First-principles data

| Compound | Space group | System | Theory | Nuclear quadrupole coupling constant (NQCC) of gallium-69 [MHz] | net unpaired spin inside the atomic Voronoi polyhedron [electrons] |
|---|---|---|---|---|---|
| hexagonal GaN | - | Cd–S complex (Cd_Ga–S_N), charge +1, spin 1/2, about C1 symmetry, nucleus: Ga with 4 N at 1.92 to 1.96 Å, 5.21 Å from the atom with the most spin | r2SCAN on HSE06 geometries | -7.16 | 0.002 |
| beta-Ga₂O₃ | C2/m | Ca–Sn complex (Ca_Ga–Sn_Ga), charge +1, spin 1/2, on the Ga site with 6 O at a mean 2.00 Å and the Ga site with 6 O at a mean 2.00 Å, about C1 symmetry, nucleus: Ga with 4 O at 1.81 to 1.90 Å, 1.9 Å from the atom with the most spin | DD-PBE0 on HSE06 geometries | 36.9 | -0.005 |